Calculated properties

Q: What does derived from displacements and Berry phases for the dielectric response (r2SCAN) give for PaV₃O₆ (space group R3, #146)?
A: The mean frequency of the polar vibrations is 266 cm⁻¹.

Task: estimate the derived from displacements and Berry phases for the dielectric response (r2SCAN+U) result for Rh2O3(II)-type Fe₂O₃.
Answer: mean frequency of the polar vibrations 277 cm⁻¹

Q: What does derived from displacements and Berry phases for the dielectric response (r2SCAN+U) give for Li2NiW2O8 (space group P-1)?
A: The mean frequency of the polar vibrations is 278 cm⁻¹.

Q: What does derived from displacements and Berry phases for the dielectric response (r2SCAN+U) give for Fe₆Ti₄O₁₅ (space group P-1, #2)?
A: The mean frequency of the polar vibrations is 263 cm⁻¹.

Task: estimate the derived from displacements and Berry phases for the dielectric response (r2SCAN) result for CuMoO₄-III (space group P-1, #2).
Answer: mean frequency of the polar vibrations 214 cm⁻¹

Q: What does derived from displacements and Berry phases for the dielectric response (r2SCAN+U) give for NaCo₂(SeO₄)₂(OH)·H₂O (space group Cm, #8)?
A: The mean frequency of the polar vibrations is 166 cm⁻¹.

Q: What does derived from displacements and Berry phases for the dielectric response (r2SCAN+U) give for FeVMoO₇ (space group P-1, #2)?
A: The mean frequency of the polar vibrations is 242 cm⁻¹.

Task: estimate the derived from displacements and Berry phases for the dielectric response (r2SCAN) result for Ca₃VO₆ (space group Cmc2₁, #36).
Answer: mean frequency of the polar vibrations 203 cm⁻¹